* Zn-doped GaAlAs2 (P-4m2, 3.12% of Ga sites substituted, 3.4×10²⁰ cm⁻³), long-range-ordered alloy, regularly spaced neutral dopants, constrained to the pristine r2SCAN cell, no SO coupling: TASK on r2SCAN geometries (remark: not checked against measurements) band velocity at the Fermi surface normalized to the undoped band's (corrected for the dopant array's band folding) 0.96, Fermi-surface spectral weight of the unfolded band 92 %, Zn-projected weight of the band at EF 2.2 %, projection of the pristine host band onto the atom the dopant replaces, at the Fermi surface 0.4 %
* Zn2SnO4 (P4122) with Si on 6.25% of the Zn sites (1.5×10²¹ cm⁻³), periodic array of neutral dopants, site beside 4 O, at the undoped r2SCAN lattice, site symmetry 2, no spin-orbit coupling: LAK on r2SCAN geometries (remark: not checked against measurements; another form is close in energy, and other methods may prefer it) band velocity at the Fermi surface normalized to the undoped band's (corrected for the dopant array's band folding) 0.96, Fermi-surface spectral weight of the unfolded band 94 %, Si-projected weight of the band at EF 1.1 %, projection of the pristine host band onto the atom the dopant replaces, at the Fermi surface 1.8 %
* P63mc GaN containing 1.2×10²¹ cm⁻³ of Sb_N substitutional defects (2.78% of N sites), regularly spaced neutral dopants, constrained to the pristine r2SCAN cell, no SO coupling: TASK on r2SCAN geometries (remark: not checked against measurements) zone-folding-corrected conduction-band group velocity relative to the undoped band's, at the Fermi level that one electron per dopant would give 0.98, retained spectral weight (unfolded conduction band, at the level for 1 electron/dopant) 88 %, Sb character of the CB (at EF for 1 e⁻ per dopant) 0.9 %, site-projected conduction-band weight (replaced atom, before doping, at the level reached with one electron per dopant) 1.8 %
* SiGe:V (F-43m, N_V = 3.7×10²⁰ cm⁻³, 1.56% of Ge sites), long-range-ordered alloy, regularly spaced neutral dopants, constrained to the pristine r2SCAN cell, no SO coupling: DFT-r2SCAN (remark: not checked against measurements) band velocity at the Fermi surface normalized to the undoped band's (corrected for the dopant array's band folding) 0.78, Fermi-surface spectral weight of the unfolded band 80 %, V-projected weight of the band at EF 14 %, projection of the pristine host band onto the atom the dopant replaces, at the Fermi surface 0.9 %